Calculated properties

We ran HSE06-D3(BJ)//r2SCAN+rVV10 on the ligand transfer F* + Hacac → acac* + HF, which hands acac to a top Ga atom (originally bonded to 5 F) on GaF3(01-12) at its fivefold site (2.01 nm² cell) (remark: not checked against measurements) and found that its binding energy of the reactant on the surface before reaction (negative if bound) is -2.02 eV, its reaction energy ΔE = E(separated products) − E(separated reactants) is -1.05 eV and its overall reaction energy for the lowest-energy surface structure found, separated reactants to separated products is -1.16 eV.
When the reaction H2 → H* + H* (on the surface's metal atoms) on bare tetragonal W2N(001), of the β-Mo2N type (1.46 nm² supercell, gas pressure 10 Pa) is calculated with transition-state theory on r2SCAN+rVV10 (remark: this method missed its lab check on barriers; the slab has a lower form), the decadic logarithm of the reverse reaction rate constant, k in s⁻¹, at 250 °C is 7.7 and the log10 of the reaction probability per surface collision at 250 °C is 0.0.
We ran r2SCAN+rVV10 with HSE06 band edges on C on Mo's site in 2H-MoSe2 [P63/mmc] and found that its zero-phonon line energy E_ZPL for capture of an electron by the defect with charge 0 is 0.90 eV, its relaxation energy for electron capture in charge state 0 is 0.08 eV and its emission FWHM at 300 K for electron capture in charge state 0 is 0.15 eV.
We ran r2SCAN on 1/2[11̄0](111) slip in CoSi₂ [Fm3̄m, no. 225] (interlayer distance across the slip plane: 1.53 Å) (remark: not checked against measurements) and found that its γ_us (normal relaxation only) is 1914 mJ/m², its position of the unstable stacking fault as a fraction of the slip vector (normal relaxation only) is 0.5 and its peak restoring shear stress from the GSFE curve, normal-only relaxation is 17.73 GPa.
When a Ga atom (bonded to 5 O at 1.88 to 2.08 Å; 0.4 Å into the β-Ga2O3 from the interface) in a stack of amorphous Al2O3 on β-Ga2O3(-201) is calculated with r2SCAN ΔSCF on HSE06 geometries (remark: atoms' shifts narrowly missed their lab check; one small model of the interface; the glass has partly ordered), the Ga 2p core-level shift relative to the mean binding energy inside the β-Ga₂O₃ is -0.02 eV.
When a free-standing (011) film of 8 cation layers cut from polar orthorhombic (Pca21) HfO2 (polar axis c, with 3 × (O replaced by 2 F) on each face per 37 Å² cell) is calculated with r2SCAN+rVV10 (remark: not checked against measurements; includes the effect of the field from its faces' net charge), the surface excess energy per unit area, averaged over the top and bottom surfaces and referenced to the crystal and free HF and H₂O at 0 K is -0.622 J/m2 and the relative energy ΔE with the bulk m-phase (P21/c) and isolated HF and H₂O at 0 K as reference states is -135.5 meV per cation.
When free-standing hexagonal BN monolayer with one N atom replaced by Cu is calculated with HSE06 (remark: the conduction band edge is a weakly bound state; such values missed their lab check), the (2+/+) double donor level below the conduction band is 6.33 eV, the (+/0) donor level below the conduction band is 4.20 eV and the (0/-) acceptor level below the conduction band is 0.57 eV.
When gaseous SeO2F (name: fluorodioxoselenium) is calculated with ωB97M-V//ωB97X-D3(BJ), the EA_adiab is 4.41 eV.
We ran PBE0-D3(BJ) on gaseous NbF5(OMe2) and found that its dipole moment μ is 4.71 D, its highest occupied molecular orbital eigenvalue, ε_HOMO is -9.37 eV, its calculated HOMO–LUMO gap is 6.84 eV, its zero-point vibrational energy is 246.6 kJ/mol, its standard entropy S° at 298 K is 458 J/(mol K) and its harmonic frequency of the strongest IR band is 679 cm⁻¹.
We ran B2GP-PLYP-D3(BJ)//ωB97X-D3(BJ) on the gas-phase dissociative ionization e⁻ + AlH2Ph → AlH2 + Ph⁺ + 2 e⁻ (remark: not checked against measurements) and found that its 0 K thermochemical threshold energy is 12.18 eV.
When a full inhibitor layer of butylphosphonic acid (bound by BuPO3H2 → PC4H10O3* + ½ H2) on clean (110) surface of molybdenum (5.9 molecules per nm² in a 1.54 nm² surface cell) is calculated with r2SCAN+rVV10, the average O-Mo bond length to the surface is 2.26 Å, the mean q_B of the largest adsorbed fragment of each molecule is -0.73 e and the Δμ per cell vs. the uninhibited surface (positive for positive end outward) is 1.85 e Å.
We ran r2SCAN+rVV10 on wz-AlN:Ga,Gd with 16.7% Ga and 16.7% Gd as percentages of all cation sites (unstressed single-domain crystal, disorder represented by a single Al₃₂Ga₈Gd₈N₄₈ quasirandom cell) (remark: this method missed its lab check) and found that its d33 is 7.3 pm/V, its d31 is -3.3 pm/V, its d15 is -4.6 pm/V and its d33,f (clamped film, along c) is 4.92 pm/V.
We ran r2SCAN with semicore states on a Ga atom (bonded to 6 O at 1.91 to 2.25 Å) in amorphous-phase Ga₂O₃ (pristine, quenched model 2) (remark: such values missed their lab check; a learned potential made the glass) and found that its ⁷¹Ga quadrupole coupling C_Q (eQV_zz/h) is 18.3 MHz.
We ran r2SCAN+rVV10 on Se-site-doped 2H-WSe₂ (P63/mmc) with an atomic ratio N/(Se + N) of 1.56% (5.0×10²⁰ cm⁻³) (bulk layered crystal, periodic array of neutral dopants, at the undoped r2SCAN+rVV10 lattice, site symmetry 3m) (remark: not checked against measurements) and found that its mean N nearest-neighbour bond length is 2.011 Å, its shift of N away from its nominal lattice site is 0.74 Å, its total spin moment per impurity is 0.73 μB and its average distance from the original host atom to its nearest neighbors before substitution is 2.533 Å.
We ran r2SCAN ΔSCF on r2SCAN+rVV10 geometries on a Hf atom (in C6H18HfN3; bonded to 3 N, and to 2 O of the surface) of the adsorbed product of the step O-H* + Hf(NMe2)4 → O-Hf(NMe2)3* + HNMe2 on hydroxylated wurtzite ZnO(0001), with 5.6 bridging OH per nm² (coverage 0.92 per nm²) (remark: not checked against measurements; the slab has an unscreened polarization field; the product may have lower forms; less sure for a transition metal in a compound) and found that its Hf 4f7/2 binding energy shift relative to Hf bonded to 4 N in gas-phase Hf(NMe2)4 is -1.66 eV, its initial-state part of the Hf 4f7/2 shift (relative to Hf bonded to 4 N in gaseous Hf(NMe2)4) is -0.85 eV and its final-state (screening) part of the Hf 4f7/2 shift (relative to Hf bonded to 4 N in gaseous Hf(NMe2)4) is -0.81 eV.
We ran ωB97M-V//ωB97X-D3(BJ) on the reactant complex of the gas-phase abstraction SiH3N(CH3)2 + Cl → SiH3N(CH2)(CH3) + HCl (doublet) (remark: not checked against measurements) and found that its enthalpy relative to the separated reactants at 298 K is -83.5 kJ/mol.
When H_i near the m-ZrO₂(001)/a-SiO₂ interface (0.9 Å into the amorphous SiO2 from interface 1, bonded to 1 O at charge +1, bonded to 1 Si at charge -1, Fermi level at the VBM of monoclinic ZrO2, against H2 molecules) is calculated with HISS (remark: one site in one model; includes a wider rearrangement of the stack; not checked against measurements), the formation energy of the -1 charge state is 5.30 eV.
When the etch step (*Ge)SiCl3 → *GeCl + SiCl2(g) (SiCl2 leaving; once the site has reacted with 2 HCl) on Si0.5Ge0.5(100)-(2×1), with one Cl on each dimer atom (at the Si that starts bonded to Cl at 2.03, Cl at 2.03, Cl at 2.04 and Ge at 2.43 Å, whose 2.03 Å bond breaks, whose 2.43 Å bond breaks, 1.22 nm² cell) is calculated with r2SCAN+rVV10 (remark: includes the strain of a crowded layer; one random arrangement of the alloy), the change in surface-normal dipole per cell at the TS vs. the pre-reaction surface (outward positive) is -0.25 e Å, the Hirshfeld atomic charge q(Ge) of the reacting atom at the TS is 0.11 e, the Hirshfeld atomic charge q(Si) of the reacting atom at the TS is 0.18 e and the Hirshfeld atomic charge q(Cl) of the reacting atom at the TS is -0.06 e.
We ran r2SCAN+rVV10 on tetragonal P42/nmc HfO₂ with Gd substituting 6.25% of the cation sites and charge-compensating vacancies on 1.56% of the O sites (epitaxial constraint: polar phase (001), biaxial strain -1%, orientation of lowest energy for this phase, 1 SQS, Hf₃₀Gd₂O₆₃) (remark: the tetragonal cell is distorted, and is tetragonal only on average; the atoms moved further after the cell was relaxed, which leaves some stress) and found that its average effective coordination number of Gd is 7.7, its d_mean(Gd), bond length is 2.335 Å, its average effective coordination number of Hf is 6.6, its d_mean(Hf), bond length is 2.127 Å, its average effective coordination number of O is 3.4 and its d_mean(O), bond length is 2.137 Å.
When manganese on a gallium site at an I2-type (0001) stacking fault in GaN [P6₃mc, no. 186] (charge state -1) is calculated with r2SCAN, the manganese Bader net charge at the nearest site to the fault plane is 1.30 e, the shortest interatomic distance from Mn at the site adjacent to the fault plane (closest site) is 2.055 Å, the Bader charge on Mn in the bulk-like region far from the fault is 1.31 e and the d_NN(Mn) far from the fault is 2.064 Å.
We ran HSE06 on CuBi [Pmma] (r2SCAN structure, axes b < a < c) (remark: without dispersion, so weakly bound layers or chains may lie too far apart) and found that its average carrier speed at the Fermi level is 10.8 ×10⁵ m/s.
We ran ωB97M(2)//PBE0-D3(BJ) on the gas-phase reaction InCl2(O2CH) → InCl2 + O2CH (remark: not checked against measurements) and found that its reaction enthalpy for bond cleavage at 298 K is 404.5 kJ/mol.
We ran PBEsol ΔSCF on HSE06 geometries on a Si atom (bonded to 1 O at 1.64 Å, 2 N at 1.73 to 1.76 Å and 1 Si at 2.52 Å; 1.4 Å from the defect's centre; 5.0 Å into the amorphous Si4O5N2 from the interface) at an O vacancy (charge 0; 4.8 Å into the amorphous Si4O5N2 from the interface) in a stack of Si₄O₅N₂ on (001)-oriented Si (remark: atoms' shifts narrowly missed their lab check; one small model of the interface; the frozen core made Si's shifts 12% too large in test molecules) and found that its Si 2p CLS vs. the same atom with the defect absent is -0.61 eV, its Si 2p ΔBE, initial-state part (with defect minus without, same atom) is -0.10 eV and its final-state term of ΔE_B(Si 2p) relative to the same atom in the defect-free model is -0.51 eV.
We ran ωB97X-D3(BJ) on gaseous MeSO3H⁻ (doublet, in loosely held pieces, anion of: methanesulfonic acid) and found that its q_Hirshfeld(S) is 0.21 e and its Hirshfeld ρ_s(S) is 0.00.
We ran HSE06 on polar orthorhombic (Pca21) Hf0.5Zr0.5O2 with Al on 3.12% of the cation sites, Ga on 3.12% of the cation sites and compensating vacancies on 1.56% of the O sites (stress-free, one quasi-random Hf15Zr15AlGaO63 cell) (remark: not checked against measurements) and found that its a is 5.254 Å, its cell parameter b is 5.028 Å and its c-axis length is 5.064 Å.
When a Hf atom (bonded to 5 O at 2.02 to 2.42 Å and 1 N at 2.16 Å; bonded to the added N; 0.3 Å into the amorphous HfO2 from the interface) at an O vacancy with added NH (charge 0; 1.2 Å into the amorphous InGaZn4O7 from the interface) in a stack of a-HfO₂/a-InGaZn₄O₇ stack is calculated with HSE06 ΔSCF (remark: atoms' shifts narrowly missed their lab check; one small model of the interface; the frozen core made Hf's shifts 21% too large in test molecules), the Hf 4f CLS vs. the same atom with the defect absent is -0.10 eV.
When near-interfacial V_O in an amorphous SiO₂/InGaZnO₄ bilayer, both layers amorphous (3.1 Å into the amorphous InGaZnO4 from interface 2, total charge 0, reaction: the O vacancy + H2 → 2 H on its cations) is calculated with r2SCAN (remark: one path at one site in one model; an end point may not be fully relaxed; the path dips below its start; the path dips below its end; the reactants have a lower arrangement; not checked against measurements), the reaction energy (negative = exothermic) is -0.90 eV.
We ran ωB97M-V//ωB97X-D3(BJ) on the gas-phase dissociation SiHMeCl2 → SiHCl2 + CH3 (remark: not checked against measurements) and found that its bond dissociation energy at 0 K is 4.02 eV.
We ran scalar-relativistic r2SCAN on the Y–Tc pair (neutral atoms, isolated) (lowest-lying electronic state obtained) and found that its E(next) − E(lowest) for the electron configurations found at R = 0.35 Å is 0.99 eV, its E(next) − E(lowest) for the electron configurations found at R = 0.4 Å is 0.24 eV, its E(next) − E(lowest) for the electron configurations found at R = 0.45 Å is 0.23 eV, its E(next) − E(lowest) for the electron configurations found at R = 0.5 Å is 0.23 eV, its E(next) − E(lowest) for the electron configurations found at R = 0.6 Å is 0.98 eV and its E(next) − E(lowest) for the electron configurations found at R = 1.6 Å is 0.65 eV.
We ran PBEsol on Nb at the coincidence-site interface formed by Mo(110) and wurtzite-type AlN(0001̄) with N termination (solute coverage 1 atom per 0.84 nm², 6:5 coincidence cell, 19.5° rotation, AlN strained 1.4% and -0.6%) (remark: the same calculation in r2SCAN missed its lab check; an idealized interface, with no sites tried inside the AlN) and found that its Δ(2γ_int) per solute atom in the Rice-Wang model, solute on the Mo fracture surface (negative = embrittling) is 0.24 eV.
When SiI₄ adsorbed on the Si-terminated Mo₅Si₃(110) surface is calculated with rev-vdW-DF2 (remark: this method missed its lab check), the binding energy to the surface (negative if bound) is -2.72 eV and the formation energy taking HI(g), SiH₄(g) and H₂(g) as reference states is -5.38 eV.
We ran r2SCAN on a Zn atom (neighbours O at 1.94, 1.94 and 1.98 Å; nearest metal Zn at 2.93 Å; 1.85 Å from the defect) with the most spin in its sphere at an O vacancy (charge +1; the missing O was bonded to 1 In and 3 Zn; nearest metals Zn at 1.9 Å, Zn at 2.0 Å, Zn at 2.4 Å, In at 2.6 Å and Zn at 3.1 Å) in amorphous In-Zn-O with In:Zn = 1:3 (remark: not checked against measurements; a learned potential made the glass; it may ionize in a larger cell; the isotropic part lacks core polarization; this form is never the stable one in HSE06) and found that its isotropic value of the ⁶⁷Zn hyperfine A tensor is 158 MHz, its principal ⁶⁷Zn HFCC (smallest in magnitude) is 151 MHz, its intermediate-magnitude ⁶⁷Zn A-tensor principal component is 153 MHz and its ⁶⁷Zn hyperfine coupling A_zz (largest-magnitude principal value) is 169 MHz.